| Formula | Space group | Case | Functional | Remark | Surface energy γ relative to the bulk crystal and gas-phase H2 [J/m2] |
|---|---|---|---|---|---|
| GeSi (11-20) | #156 | 6.0 Å film with H-terminated surfaces | DFT (LDA) | doubtful: it includes the strain energy of another functional's geometry | 0.174 |